DFT results

Compound & Symmetry & Case & Theory & Remark & Average volume per atom [A^3/atom] \\
\hline
SrHgPBr & Pmm2 & -1% uniaxial strain along [001] & DFT-PBE & - & 32 \\
AlB3P4 & P-43m & - & GFN1-xTB (tight binding) & - & 14 \\
GeSi$_5$ & Imm2 & +3% uniaxial strain along [001] & DFT-PBE & - & 21 \\
PdNi2In3 & R3m & at 4 GPa & MACE-MPA-0 (machine-learned potential) & - & 18 \\
RuCoPtSi6 & I4mm & - & DFT-PBEsol & - & 14 \\
Pb$_3$NiP$_4$ & I-42m & at 4 GPa & DFT (LDA) & - & 22 \\
CoTe & P63/mmc & - & MACE-MPA-0 (machine-learned potential) & - & 18 \\
PbZnGd & P6$_3$/mmc & - & SevenNet-l3i5 (machine-learned potential) & doubtful: it relaxed to a cell whose proportions differ from the given one's by over 8% & 25 \\
BiZrBaNaO$_6$ & F-43m & +0.5% biaxial strain in the (001) plane & DFT-PBEsol & - & 14 \\
TiSi & Cmmm & +4.5% biaxial strain in the (010) plane & PET-OMat-S (machine-learned potential) & - & 15 \\
Ge$_2$Sb$_2$Se$_5$ & Cm & -0.8% biaxial strain in the (010) plane & optB88-vdW & - & 27 \\
LaSrNaTeO$_6$ & F-43m & - & SevenNet-0 (machine-learned potential) & - & 14 \\